Simulation summary

crystal & symmetry & functional & volume [Å³/atom] \\
\hline
tetragonal K2MnF4 (potassium tetrafluoromanganate(II)) & I4/mmm, tetragonal & r2SCAN meta-GGA & 16.4 \\
hexagonal SmRhPb & P-62m, hexagonal & r2SCAN meta-GGA & 22.5 \\
orthorhombic Mn2NiSi6 & Cmmm, orthorhombic & r2SCAN meta-GGA & 12.7 \\
monoclinic LiBeSi3N5 & P21, monoclinic & HSE06 hybrid DFT & 9.0 \\